DFT results

## wurtzite SiGe
DFT-PBE results
ΔE (vs. I$\bar{4}$m2 phase): 17.33 meV per atom